When HfTiV$_{2}$Pd$_{12}$ in I4/mmm is calculated with DFT-r2SCAN (remark: doubtful: the average over energy may be far from the value at the Fermi level itself, and can even change the other way), the spin polarization around the Fermi energy is 62.55 %.

We ran DFT (LDA) on Cu$_{6}$CoNi in P$\bar{6}$m2 (remark: doubtful) and found that its spin polarization around the Fermi energy is -29.45 %.